| Crystal | Symmetry | Functional | Valence band edge splitting ΔE_v between spin channels [eV] | Opposite-spin conduction band edge above the CBM [eV] |
|---|---|---|---|---|
| K2CePuO4 | P2/m | r2SCAN+U | 3.18 | 0.37 |